Formula	Symmetry	Case	Functional	Remark	Result
tetragonal RhAg	P4/mmm	-	PBEsol	-	density of states within about 0.4 eV of the Fermi level 1.292 states/eV per atom; spin polarisation near the Fermi level -21.55 %; largest spin moment on one atom 0.569 μB
hexagonal beryllium	P63/mmc	-	LDA	-	density of states within about 0.4 eV of the Fermi level 0.059 states/eV per atom
cubic vanadium metal	Im-3m	-	MS2	-	density of states within about 0.4 eV of the Fermi level 1.616 states/eV per atom
cubic elemental lead	Fm-3m	-	PBE	doubtful	density of states within about 0.4 eV of the Fermi level 0.513 states/eV per atom
orthorhombic ZnAlLi2	Pmma	2 + 2 superlattice	PBE	-	density of states within about 0.4 eV of the Fermi level 0.230 states/eV per atom
hexagonal MgNa5	P-62m	-	r²SCAN	-	density of states within about 0.4 eV of the Fermi level 0.457 states/eV per atom; energy of mixing from Na and Mg in the P63/mmc structure 66.85 meV/atom
rock-salt zirconium(IV) carbide	Fm-3m	-	PBE	-	density of states within about 0.4 eV of the Fermi level 0.162 states/eV per atom
cubic Rh3Ag	Pm-3m	-	LDA	doubtful	density of states within about 0.4 eV of the Fermi level 1.561 states/eV per atom; largest spin moment on one atom 0.000 μB
Hf	Fm-3m	-	RPBE	-	density of states within about 0.4 eV of the Fermi level 1.476 states/eV per atom
cubic Zn4Te3O	P-43m	-	LDA	doubtful	density of states within about 0.4 eV of the Fermi level 0.161 states/eV per atom
cubic Pb3Ca	Pm-3m	-	r²SCAN	doubtful	density of states within about 0.4 eV of the Fermi level 0.461 states/eV per atom
L12 Pd3La	Pm-3m	-	rSCAN	-	density of states within about 0.4 eV of the Fermi level 0.250 states/eV per atom